r²SCAN+rVV10 predicts that Tb2OCl3 [C2/m] has a volume of 21.8 Å³/atom.
strained cells' stresses (r²SCAN) predicts that ScNbNi2Pb2 [R3m] has a longitudinal modulus, as AMSET was given it of 206 GPa.
r²SCAN, quasi-harmonic to first order predicts that ditantalum silicide [I4/mcm, no. 140] has a mean linear thermal expansion at 300 K by r2SCAN of 5.5 10⁻⁶/K, a mean linear thermal expansion from 300 to 1000 K by r2SCAN of 6.0 10⁻⁶/K, a mean Grüneisen parameter at 300 K by r2SCAN of 1.60 and a thermal pressure coefficient at 300 K by r2SCAN of 3.75 MPa/K.
HSE06+D3 predicts that SbAsS3 [Pnma, no. 62] has a theoretical least direct gap of 1.84 eV, a density of 4.40 g/cm³ and an energy above competing phases of 36 meV/atom. In the lab, SbAsS3 (getchellite, P21/c) shows a density of 3.92 g/cm³ (measured specific gravity).